Computed values

crystal & space group & system & theory & remark & result \\
\hline
BaAl4O7 & Pmn21 & Ba vacancy & r2SCAN with HSE06 band edges & - & number of unpaired electrons in the -1 charge state 1; number of unpaired electrons in the -2 charge state 0.00 \\
RbNa2TmF6 & R3 & Mg on Na's site, site 3a at 0 0 0.22 & r2SCAN with HSE06 band edges & further charges may be stable & ZPL energy for hole capture by the 0 charge state 7.44 eV; lattice relaxation energy for hole capture by the 0 charge state 1.87 eV; average phonon energy ⟨ħω⟩ for hole trapping at a defect of charge 0 34 meV; lower bound on the Huang–Rhys factor S for hole capture in charge state 0 55.7; classical barrier height E_b for nonradiative h⁺ capture at q = 0 4.15 eV; peak emission energy E_em for hole capture at charge 0 (if radiative) 5.57 eV \\